{"compound": "ferroelectric lithium tantalate", "system": "Ag at the Ta position", "method": "HSE06", "r_min(Ag–O), charge state q = -1 [angstrom]": 1.98, "silver displacement from the lattice site in the -1 charge state [angstrom]": 0.08, "r_min(Ag–O), charge state q = -2 [angstrom]": 2.09, "silver displacement from the lattice site in the -2 charge state [angstrom]": 0.05, "r_min(Ag–O), charge state q = -3 [angstrom]": 2.09, "silver displacement from the lattice site in the -3 charge state [angstrom]": 0.01}